Simulation summary

crystal, space group, theory, computed smallest direct gap [eV]
CsCdTlCl6, P312, HSE06, 3.780
ordered CaGe0.5Si0.5N2, I-4, HSE06, 5.008
BaPbCdO2Br2, Cm, HSEsol, 3.703
Rb4AuI3, Cmmm, HSE06, 3.841